Calculated properties

Within rev-vdW-DF2 on r²SCAN+rVV10 geometries, Cd/1H-MoTe2 free-standing monolayer with one Te2 double vacancy, both Te atoms of a column removed (one Cd atom) (remark: not checked against measurements; may not be converged; a trap on the path costs more to leave) is found to have a trans-sheet penetration energy barrier measured from the as-landed position of 0.80 eV. Within HSE06+rVV10 on r²SCAN+rVV10 geometries, one Zn atom on free-standing monolayer 1H-MoS2 with O in place of both S atoms of one column (remark: not checked against measurements) is found to have a trans-sheet penetration energy barrier measured from the as-landed position of 4.44 eV. Within HSE06-D3(BJ) on r²SCAN+rVV10 geometries, an isolated B atom on free-standing pristine single-layer 1H-MoS2 (remark: r2SCAN+rVV10 missed the one such barrier measured; the top may be in a higher spin state; only between two bound sites, not for getting free; the top is a crossing of two spin states, not a saddle; partly strain, at r2SCAN+rVV10's lattice constant) is found to have an energy barrier from its landing spot through the sheet to the opposite side of 0.68 eV. Within r²SCAN+rVV10, one Ir atom on free-standing single-layer h-BN with a tetravacancy (one N and its three neighbours) having 6 H-terminated rim atoms, one H each (remark: not checked against measurements) is found to have a trans-sheet penetration energy barrier measured from the as-landed position of 0.45 eV. one Sr atom on free-standing monolayer 1H-MoS2 with Nb in place of one Mo was studied in r²SCAN+rVV10 (remark: not checked against measurements), where its trans-sheet penetration energy barrier measured from the as-landed position equals 9.57 eV. Within RPBE on r²SCAN+rVV10 geometries, one Ca atom on a free-standing octahedral (1T) PtS2 monolayer missing one S atom from the upper face and a nearest S atom from the lower face (remark: not checked against measurements; the empty opening is metastable) is found to have a trans-sheet penetration energy barrier measured from the as-landed position of 2.29 eV. Within r²SCAN+rVV10, free-standing monolayer 1T-PtSe2 with one Pt vacancy and one adsorbed Zn atom (remark: not checked against measurements; may not be converged; a trap on the path costs more to leave; from below, a trap on the path costs more to leave; the highest hop lies on one face, not in the crossing; leaving the opening costs more) is found to have a penetration barrier from below, relative to the landing site of 1.68 eV. one Cl atom on free-standing monolayer 1H-WS2 with one S vacancy in the upper face was studied in HSE06-D3(BJ) on r²SCAN+rVV10 geometries (remark: r2SCAN+rVV10 missed the one such barrier measured; bonds of the sheet break open; the atom probably desorbs more easily than it passes; partly strain, at r2SCAN+rVV10's lattice constant), where its Eb (from above, from the landing site) equals 8.16 eV and its barrier to pass through the sheet from where it lands, from below equals 5.88 eV. Re/1H-MoSe2 free-standing monolayer with one Se2 double vacancy, both Se atoms of a column removed (one Re atom) was studied in HSE06+rVV10 on r²SCAN+rVV10 geometries (remark: not checked against measurements; leaving the opening costs more), where its trans-sheet penetration energy barrier measured from the as-landed position equals 1.30 eV and its through-sheet diffusion barrier from the deepest site equals 1.29 eV. Within rev-vdW-DF2 on r²SCAN+rVV10 geometries, one O atom on free-standing monolayer h-BN, four-atom hole around one N (that N and its three neighbours removed) (remark: r2SCAN+rVV10 missed the one such barrier measured; bonds of the sheet break open; only between two bound sites, not for getting free; leaving the opening costs more; partly strain, at r2SCAN+rVV10's lattice constant) is found to have an energy barrier from its landing spot through the sheet to the opposite side of 0.07 eV. Within r²SCAN+rVV10, one Mg atom on free-standing monolayer 1T-PtSe2 with one Pt vacancy (remark: not checked against measurements; may not be converged; a trap on the path costs more to leave; from below, a trap on the path costs more to leave; leaving the opening costs more) is found to have a penetration barrier from below, relative to the landing site of 1.36 eV. one F atom on freestanding graphene with a 21.8° 5-7 tilt boundary was studied in rev-vdW-DF2 on r²SCAN+rVV10 geometries (remark: r2SCAN+rVV10 missed the one such barrier measured; bonds of the sheet break open; the atom probably desorbs more easily than it passes; partly strain, at r2SCAN+rVV10's lattice constant), where its energy barrier from its landing spot through the sheet to the opposite side equals 5.16 eV.